- amorphous In-Ga-Zn oxide (In:Ga:Zn = 2:1:2), O atom (bonded to 1 In, 2 Ga and 1 Zn; to 1 In, 1 Ga and 2 Zn without the defect; 2.05 Å from the defect) at an O vacancy (charge +2; the missing O was bonded to 2 In, 1 Ga and 1 Zn; nearest metals Ga at 2.1 Å, Zn at 2.4 Å, In at 2.4 Å, In at 2.7 Å and Ga at 3.0 Å): r2SCAN (remark: such values missed their lab check; a learned potential made the glass; includes a lasting rearrangement of the glass; the sign means little, as η is near 1) nuclear quadrupole coupling constant C_Q of ¹⁷O -2.60 MHz, EFG asymmetry parameter η 0.96
- amorphous In-Ga-Zn oxide (In:Ga:Zn = 1:3:2), O atom (bonded to 2 Ga and 1 Zn; 3.07 Å from the defect) at an O vacancy holding two H (charge 0; as two H on metals; the missing O was bonded to 1 Ga and 3 Zn; nearest metals Zn at 1.7 Å, Zn at 2.0 Å, Ga at 2.3 Å, Zn at 2.9 Å and Ga at 3.2 Å): LAK on r2SCAN geometries (remark: such values missed their lab check; a learned potential made the glass) nuclear quadrupole coupling constant C_Q of ¹⁷O 6.02 MHz
- amorphous Ga2O3, O atom (bonded to 3 Ga; 2.74 Å from the defect) at an O vacancy holding one H (charge -1; as H on metal; the missing O was bonded to 3 Ga; nearest metals Ga at 2.0 Å, Ga at 2.0 Å, Ga at 2.6 Å, Ga at 2.7 Å and Ga at 3.0 Å): LAK on r2SCAN geometries (remark: such values missed their lab check; a learned potential made the glass; metals trap two of the electrons) nuclear quadrupole coupling constant C_Q of ¹⁷O 5.13 MHz
- amorphous oxide with a metal composition of In:Ga:Zn = 3:2:1, O atom (bonded to 1 In and 2 Ga; 3.98 Å from the defect) at an O vacancy holding one H (charge -1; as H on metal; the missing O was bonded to 1 In, 1 Ga and 1 Zn; nearest metals Zn at 1.9 Å, Ga at 1.9 Å, In at 2.2 Å, Ga at 3.2 Å and In at 3.7 Å): HSE06 on r2SCAN geometries (remark: such values missed their lab check; a learned potential made the glass; metals trap two of the electrons, and in HSE06 such forms are almost never as stable as charge +1) nuclear quadrupole coupling constant C_Q of ¹⁷O 4.92 MHz